| Crystal | Space group | System | expt. | Method | Remark | Result |
|---|---|---|---|---|---|---|
| 3C-SiC | F-43m | - | band gap = 2.4 eV (3C, zincblende, 298 K) | GW (G0W0@PBE) | - | theoretical band gap 2.22 eV |
| FeGaO2I2 | - | nanosheet | - | GGA-PBEsol | doubtful | electron affinity 5.26 eV |
| SnSi2CGe2 | P3m1 | under 4 GPa pressure | - | rev-vdW-DF2 | - | volume 17.5 Å³ per atom |
| LiV2O4 | P21/m | -4.5% uniaxial strain along [001] | - | GGA-PBE | - | theoretical band gap 0.00 eV |
| In2SeS | R3m | - | - | LDA | - | bulk modulus 38 GPa |
| In2SbBi | P4mm | -2.4% isotropic strain within the (110) plane | - | LDA | - | mean in-plane stress, positive in tension -1.523 GPa |
| YAlN2 | Pm | - | - | PET-OMat-S (machine-learned potential) | - | lowest optical phonon at the zone centre (negative if imaginary) -164.0 cm⁻¹ |
| BaSrTi2O6 | Fm-3m | - | Ba0.5Sr0.5TiO3 (alloy, Pm-3m): optical gap = 3.2 eV (film, spin-coated at 8000 rpm on Si(100), annealed 850 C, reflectance Tauc plot) | HSEsol | - | theoretical band gap 3.06 eV |
| cubic Li3Bi | - | - | - | PBEsol+SOC | - | volume 18.4 Å³ per atom |
| ZnSnO2 | I4mm | - | - | LDA | - | lowest optical phonon at the zone centre (negative if imaginary) 156.8 cm⁻¹ |
| hexagonal WO3 | P6/mmm | - | - | PET-MAD-S 1.6 (machine-learned potential) | - | energy relative to the Pm-3m structure -2.75 meV/atom |
| Zr3Nb2N5 | R-3m | - | - | r²SCAN | - | density of states within about 0.2 eV of the Fermi level 0.368 states/eV per atom |